Simulation summary

According to HSE06, Ag2In [Pnma, #62] has a DOS within ~0.4 eV of EF of 0.248 states/eV per atom.

At the HISS level, a neutral Hf vacancy (site 2 of 2) in Hf5TiN6 [R32] (48-atom cell) shows a DOS within ~0.4 eV of EF of 0.208 states/eV per atom.

At the LDA level, a neutral Sn vacancy (site 1 of 5) in Sn7Ge2Si7 [P2] (32-atom cell) (remark: doubtful: a label or description may not fit the structure that was computed) shows a DOS within ~0.4 eV of EF of 0.176 states/eV per atom.

At the PBEsol level, ZrNbCoSi2 [I-4m2, #119] shows a DOS within ~0.4 eV of EF of 0.819 states/eV per atom, a spin polarization around the Fermi energy of -2.81 % and a largest local spin magnetic moment μ_spin of 1.039 μ_B.

According to r2SCAN, Pd3Nb6S16Br2 [Cm] (close pair) has a DOS within ~0.4 eV of EF of 0.211 states/eV per atom.

At the r2SCAN level, a neutral O interstitial in PdNb2S2Se4 [C2/m] (27-atom cell) shows a DOS within ~0.4 eV of EF of 0.173 states/eV per atom.

At the LDA level, the neutral arsenic vacancy (V(As)) (site 2 of 2) in Y8As4PSe3 [R-3m, #166] (32-atom simulation cell) shows a DOS within ~0.4 eV of EF of 0.340 states/eV per atom.

According to HSE06, the neutral gold vacancy (V(Au)) in La3Au2Cu4 [C2/m, #12] (27-atom simulation cell) has a DOS within ~0.4 eV of EF of 0.582 states/eV per atom.

At the HSE06 level, neutral oxygen at an interstitial site (O(i)) in PtZn3 [Pm-3m, #221] (32-atom simulation cell) (remark: doubtful) shows a DOS within ~0.4 eV of EF of 0.204 states/eV per atom.

According to PBEsol, neutral hydrogen at an interstitial site (H(i)) in RuAgBi2O6 [R3, #146] (30-atom simulation cell) (remark: doubtful: the moment doesn't fit the electron count, so bands are partly filled on this k-mesh) has a DOS within ~0.4 eV of EF of 0.368 states/eV per atom, a spin polarization around the Fermi energy of -12.77 %, a cell spin magnetic moment of 2.614 μ_B and a largest local spin magnetic moment μ_spin of 1.182 μ_B.

According to r2SCAN, Ba3In2Sb4 [C2/m, #12] has a DOS within ~0.4 eV of EF of 0.160 states/eV per atom.

At the r2SCAN level, Ba4Ag2N [P2_1/m, #11] shows a DOS within ~0.4 eV of EF of 0.662 states/eV per atom.

According to HSE12s, the neutral barium vacancy (V(Ba)) (site 1 of 2) in Ba3Ti2MoO9 [P-3m1, #164] (30-atom simulation cell) has a DOS within ~0.4 eV of EF of 0.233 states/eV per atom.

At the HSE06 level, Pd substituting for W (12-fold site) in W [Pm-3n] (1 in 32) shows a DOS within ~0.4 eV of EF of 0.341 states/eV per atom.

At the SCAN+rVV10 level, WRu3SiGe [I4/mmm] shows a DOS within ~0.4 eV of EF of 0.408 states/eV per atom.

At the WC level, PdNi2 [Immm, #71] shows a DOS within ~0.4 eV of EF of 1.472 states/eV per atom, a spin polarization around the Fermi energy of -62.50 % and a largest local spin magnetic moment μ_spin of 0.747 μ_B.